DFT results

| Compound | Symmetry | Case | Functional | Remark | Result |
|---|---|---|---|---|---|
| Al3Li | Pm-3m, #221 | interstitial Cl | r2SCAN + defect scattering theory | not checked against measurements; less reliable, as a host atom has left its site | dρ_0/dc (c → 0) 13.6 μΩ cm per at.% |
| Pt2Al3 | P-3m1 | C at a vacancy of Pt near Pt on Al's site, replacing one 2d Al atom | PBEsol + defect scattering theory | not checked against measurements; less reliable, as a host atom has left its site | orientationally averaged specific residual resistivity (dilute limit) 57.2 μΩ cm per at.% |
| ZrSi2 | Cmcm | added P atom, having taken the site of one Si, which it pushed off | PBEsol + defect scattering theory | not checked against measurements; a host atom left its site as it relaxed | orientationally averaged specific residual resistivity (dilute limit) 55.8 μΩ cm per at.% |